Computed values

[DFT-r2SCAN] D03 Fe3Ge: local magnetic moment on Ge = -0.06 Bohr magnetons